Calculated properties

Formula & Space group & Functional & Remark & Result \\
\hline
(100)-oriented antimony arsenide surface & #12 & r2SCAN+rVV10 & - & work function 4.25 eV \\
PrZn$_3$WN$_5$ & #4 & r²SCAN & - & formation energy -0.58 eV/atom \\
(2$\bar{1}$$\bar{1}$1)-oriented Be$_{15}$Al$_4$O$_{21}$ surface & #157 & r²SCAN & may be polar & surface energy 1.91 J/m2 \\
PO2 & Cmce & r2SCAN+rVV10 & - & volume 11.5 Å³/atom \\